Task: estimate the HISS result for MgCd2Se2Te [Cm].
Answer: volume 30 Å³/atom

Task: estimate the optB88-vdW result for Cu$_2$SiSe$_3$ [Imm2, no. 44] (under 2 GPa).
Answer: volume 21 Å³/atom

Task: estimate the DFT-r2SCAN result for Ti$_3$Co$_2$Cu [P4/mmm, no. 123].
Answer: volume 14 Å³/atom

Q: What does rVV10 give for L12 FeCu$_3$ [Pm$\bar{3}$m, no. 221] (remark: not the ground state)?
A: The volume is 12 Å³/atom.

Task: estimate the rVV10 result for TaMn4Ru [F-43m] (+1% biaxial strain in the (111) plane).
Answer: volume 13 Å³/atom

Task: estimate the GAM result for ordered PbS$_{0.2}$Se$_{0.8}$ [C2/m, no. 12].
Answer: volume 32 Å³/atom

Q: What does B1WC give for KGaTe2 [I-42d]?
A: The volume is 35 Å³/atom.

Q: What does DFT-r2SCAN give for ScAl$_5$N$_6$ [P31m, no. 157]?
A: The volume is 11 Å³/atom.